According to a mean-field microkinetic model on optB88-vdW//rev-vdW-DF2 (worse than guessing on published processes), plasma-free ALD of Rh metal on Rh(100) with [RhCl(CO)2]2 and HCOOH (doses: 10 Pa for 2 s then 100 Pa for 10 s, with 5 s purges) (remark: this model missed its lab check; the model has no sink for the precursor's carbon, so any that stays limits growth; no growth of Rh; that may be false, as this functional puts deposition too far uphill; a gap in growth may be false, as a full layer can jam in the model) has a net Rh atom uptake per ALD cycle at 100 °C of 0.0074 atoms/nm².